First-principles data

Zr₅Ni₃ (space group No. 123), constrained to the Ti₅Ni₃ lattice
functional: PBEsol
DOS near EF (about ±0.2 eV): 0.830 states/eV per atom